First-principles data

tetragonal CdHgZn2S4 (cadmium mercury zinc sulfide) (I-4) by Stillinger-Weber (force field) -> bulk modulus 74 GPa